First-principles data

Q: What does PET-MAD-S 1.6+D3(BJ) (machine-learned potential) give for Hf₃S₅Te (P31m)?
A: The second-order elastic constant C44 is 8.71 GPa and the Voigt-Reuss-Hill Poisson ratio ν_VRH is 0.218.

Task: estimate the DFT (PBEsol) result for Ge₄STe₃ (R3m) (biaxially strained by +0.5% in the (0001) plane).
Answer: volume per atom 25.1 Å3/atom